DFT results

r²SCAN gives interstitial B at the (103)[010] symmetric tilt grain boundary in C11b MoSi2 (1 solute atom per 0.99 nm²) (remark: not checked against measurements) a free-surface segregation energy from an interstitial site in bulk MoSi2 (negative if bound), solute left where the cleavage finds it of -2.19 eV.